Simulation summary

Within r2SCAN on HSE06 geometries, Co on Si's site in diamond cubic Si (Fd-3m) (charge -2, spin 3/2, about Td symmetry, nucleus: Si with 4 Si at 2.35 to 2.36 Å, 3.84 Å from the atom with the most spin, mean of 12 alike) (remark: sensitive to the k-mesh; rough, as it's sensitive to the k-mesh; the isotropic part lacks core polarization) is found to have a ²⁹Si Fermi contact term of -5.49 MHz and an anisotropic ²⁹Si hyperfine constant b (A∥ = a + 2b) of -0.76 MHz.
B_Si in 4H-SiC (#186) (4H polytype, charge 0, spin 1/2, on the hexagonal site of Si, about Cs symmetry, nucleus: Si with 4 C at 1.86 to 1.89 Å, 1.86 Å from the atom with the most spin) was studied in HSE06 (remark: the isotropic part lacks core polarization), where its ²⁹Si Fermi contact term equals 25.7 MHz and its anisotropic ²⁹Si hyperfine constant b (A∥ = a + 2b) equals 0.59 MHz.